r2SCAN molecular dynamics gives the recoil ejection of AlF from the surface of (110)-oriented aluminum with 6.7 × 10¹⁴ fluorine atoms/cm² added to its bare surface (recoil of 4.446 eV along the outward normal given to the entire AlF group with the ligands it shares with neighbours, 7 Al–Al and 1 F–Al surface bonds, Al 3.85 Å beneath the top atom, cell area 0.90 nm², 0 K, one trajectory) a force pulling the AlF back (at 226.79 fs) of 0.09 eV/Å, a force pulling the AlF back (at 295.44 fs) of 0.03 eV/Å, a force pulling the AlF back (at 383.71 fs) of 0.04 eV/Å, a force pulling the AlF back (at 485.05 fs) of -0.03 eV/Å and a force pulling the AlF back (at 576.58 fs) of -0.07 eV/Å.